{"formula": "ZnCrF6", "sg": "R-3, no. 148", "xc": "PBEsol", "lowest zone-center optical phonon frequency (negative if imaginary) [cm^-1]": 109.5}
{"formula": "ordered BaZr0.5Ti0.5N2", "sg": "I-4, no. 82", "xc": "r²SCAN", "calculated minimum direct energy gap [eV]": 2.513}